DFT results

| compound | space group | theory | single-crystal elastic constant C44 [GPa] |
|---|---|---|---|
| rhombohedral Sn2CGe | R3m, rhombohedral | PET-OMAD-S (machine-learned potential) | 34.09 |
| tetragonal Al6P5As | P-4m2, tetragonal | SevenNet-0 (machine-learned potential) | 40.96 |